First-principles data

1. AlB3N3As [Pm]: SevenNet-l3i5 (machine-learned potential) K_0 130 GPa
2. cubic ordered PdAl1.75In0.25 [P-43m]: PBEsol K_0 116 GPa
3. monoclinic ordered CuIn0.5Ga0.5O2 [P2/m]: PBEsol K_0 149 GPa
4. orthorhombic WRh2 [Cmcm]: SevenNet-0 (machine-learned potential) K_0 293 GPa
5. cubic Cs2SrFeO6 [Fm-3m]: PBEsol (remark: not the ground state; doubtful) K_0 65 GPa
6. orthorhombic Ca2PdNiZn [Imm2]: PET-OMat-S (machine-learned potential) K_0 59 GPa
7. cubic WMnRuAl [F-43m]: HSE06 K_0 277 GPa
8. Sc2SbS [R-3m]: HSE06 K_0 86 GPa
9. monoclinic CuAg2C3N3S3 [Cm]: PET-OMAD-S (machine-learned potential) K_0 38 GPa
10. orthorhombic CoNi3Cu2In2 [Fmmm]: PBEsol K_0 163 GPa
11. zinc-blende beryllium selenide, at p = 20 GPa: AFQMC K_0 154 GPa; vs expt.: BeSe (zincblende, F-43m) at ambient pressure: bulk modulus = 92 GPa
12. monoclinic BaSbAuTe3 [P2_1/m]: PET-OMAD-S (machine-learned potential) K_0 29 GPa
13. monoclinic ordered InP0.6As0.4 [C2]: PBEsol K_0 62 GPa
14. hexagonal SrCo3AlGa [P6_3/mmc]: SevenNet-0 (machine-learned potential) K_0 112 GPa
15. cubic Mg2ScPd [F-43m]: HSE06 K_0 71 GPa
16. hexagonal YPd2Al3 [P6/mmm]: HSE06 K_0 120 GPa
17. cubic CaZnAgGa [F-43m]: PBEsol K_0 60 GPa
18. monoclinic ordered GaI1.5Br0.5 [C2]: HSE06+D3(BJ) K_0 12 GPa
19. KNa2P [Fm-3m]: LDA K_0 29 GPa
20. tetragonal NaBaZr2O6 [P4/mmm]: PBEsol K_0 151 GPa
21. tetragonal SrYRu2Ge2 [P4mm]: PBEsol K_0 63 GPa
22. tetragonal Fr2PbCl4 [I4/mmm]: PET-MAD-S 1.6 (machine-learned potential) K_0 20 GPa
23. tetragonal Nb3C2 [P4/mbm]: r2SCAN K_0 267 GPa
24. hexagonal Zr3Ti3MgSe2 [P-62m]: SevenNet-0 (machine-learned potential) K_0 103 GPa